DFT results

When the lead tin selenide Pb2SnSe3 (No. 164) is calculated with DFT (PBEsol), the lattice constant a is 4.260 Å and the lattice constant c is 10.47 Å. We ran DFT (PBEsol) on Cu_Ag (14-fold site) in Mg-Ag-In compound Mg3Ag4In (No. 166) (1-in-16 replacement) and found that its lattice constant a is 4.652 Å, its lattice constant c is 22.82 Å, its mean distance from the doped site to its 14 nearest neighbours is 3.002 Å and its change in volume per atom is -0.799 %. When ordered Hf0.5Zr0.5O2 (No. 59) is calculated with DFT (PBE), the lattice constant a is 3.605 Å, the lattice constant b is 3.605 Å, the lattice constant c is 10.53 Å, the density is 8.104 g/cm³, the mean distance to the nearest neighbour is 2.069 Å and the shortest distance between two atoms is 2.065 Å. When Li_Cu (site 1 of 3) in ordered Zr0.5Ti0.5Cu (No. 8) (1-in-12 replacement) is calculated with DFT (PBEsol), the lattice constant a is 6.116 Å, the lattice constant b is 8.284 Å, the lattice constant c is 4.975 Å, the mean distance from the doped site to its 10 nearest neighbours is 2.746 Å and the change in volume per atom is 0.467 %.